DFT results

When the reaction Ru(tmm)(CO)3 → Ru(tmm)(CO)2* + CO (Ru(tmm)(CO)3 = tricarbonyl(trimethylenemethane)ruthenium) at a full inhibitor layer of butanethiol (bound by BuSH → C4H9S* + H*; 0.8 per nm²) on clean amorphous HfO2 (cell footprint 1.19 nm², gas pressure set to 10 Pa) is calculated with transition-state theory on HSE06-D3(BJ)//r2SCAN+rVV10 (remark: not checked against measurements; from a constrained structure, not a true saddle; one patch of a glass that a learned potential made; with estimated vibrations), the log10 of the rate constant of the reaction from the adsorbed state in s⁻¹ (250 °C) is -9.1.